DFT results

We ran DFT (LDA) on PtAlO4 (Pmmm) (remark: doubtful: it includes the strain energy of another functional's geometry) and found that its formation energy is -1.77 eV/atom.